Q: What does r2SCAN+D4 give for Al$_5$NP$_4$ (I-4, no. 82)?
A: The calculated bandgap is 1.83 eV.

Task: estimate the HISS result for Sn on the Al site in RuNiGaAl (Pmmm, no. 47) (1/8 substitution).
Answer: DOS within ~0.4 eV of E$_F$ 0.187 states/eV per atom

Q: What does MACE-MPA-0 (machine-learned potential) give for Ta$_2$RuPt (I4/mmm, no. 139)?
A: The E$_{form}$ is -0.47 eV atom⁻¹.

Q: What does DFT-r2SCAN give for CrAl (Pnma, no. 62)?
A: The highest spin magnetic moment among all atomic sites is 0.000 μB.

Q: What does DFT-r2SCAN give for Sc$_6$SnGeN (F-43m, no. 216)?
A: The average volume per atom is 19.4 Å³/atom.

Task: estimate the DFT-HSE06 result for the (010) surface of Sc3Ru2Co (Cmmm) (19.9 Å film).
Answer: vacuum work function 4.14 eV

Task: estimate the DFT-r2SCAN result for Sr$_3$Au$_4$Cu$_2$ (C2/m, no. 12).
Answer: DOS within ~0.4 eV of E$_F$ 0.373 states/eV per atom

Task: estimate the DFT-r2SCAN result for BaCu$_3$O$_4$ (Cmmm, no. 65).
Answer: DOS within ~0.4 eV of E$_F$ 0.051 states/eV per atom, spin polarization P close to the Fermi level 48.54 % and highest spin magnetic moment among all atomic sites 0.567 μB

Q: What does MS-B86bl give for a BaIn$_2$Ga$_2$(100) slab (I4/mmm, no. 139) (4.7 Å thick layer)?
A: The DOS within ~0.2 eV of E$_F$ is 0.732 states/eV per atom.

Q: What does r2SCAN+rVV10 give for a L21 MnRu$_2$Sn(110) slab (4.3 Å thick layer) (remark: not the ground state; doubtful)?
A: The specific surface energy is 2.06 J m⁻².

Q: What does DFT-HSE06 give for a neutral Ba antisite on the Mg site in BaMgGa$_3$ (I-4m2, no. 119) (calculated in a cell of 25 atoms)?
A: The DOS within ~0.4 eV of E$_F$ is 0.319 states/eV per atom.

Q: What does DFT-r2SCAN give for La$_2$Cu$_2$Ga (P4/mbm, no. 127)?
A: The DOS within ~0.4 eV of E$_F$ is 0.681 states/eV per atom.

Q: What does DFT-r2SCAN give for the (11-20) surface of La2Pt2SbP (P3m1) (6.6 Å film)?
A: The specific surface energy is 1.07 J m⁻².

Task: estimate the vdW-DF-cx result for ScAg$_3$As$_2$O$_8$ (C2/m, no. 12).
Answer: E$_{form}$ -1.37 eV atom⁻¹

Q: What does revTPSS give for ZnCdSe$_2$ (Pmn2$_1$, no. 31)?
A: The strong-absorption onset (α = 10 μm⁻¹) is 2.729 eV, the real refractive index (193 nm) is 2.124 and the imaginary part of the refractive index at 193 nm is 1.865.

Task: estimate the SevenNet-0 (machine-learned potential) result for F on the O site (4-fold site) in güggenite (MgCu$_2$O$_3$) (1/24 substitution).
Answer: ΔE$_{sub}$ -0.98 eV